Computed values

1. hafnium aluminum phosphide (Hf$_{6}$AlP$_{2}$) [P$\bar{6}$2m, #189]: r²SCAN unscreened plasma energy of free electrons 2.44 eV, least unscreened plasma energy over polarisations 1.82 eV, lowest plasmon 18.63 eV, plasmonic quality −ε1/ε2 at 633 nm 0.10, sunlight absorbed by an opaque piece 44 %, daylight through a 10 nm film 19 %
2. Sr-Ni-Zn compound SrNi$_{2}$Zn [R$\bar{3}$m, #166]: r²SCAN unscreened plasma energy of free electrons 4.71 eV, least unscreened plasma energy over polarisations 2.76 eV, lowest plasmon 6.09 eV, plasmonic quality −ε1/ε2 at 633 nm 0.11, sunlight absorbed by an opaque piece 43 %, daylight through a 10 nm film 31 %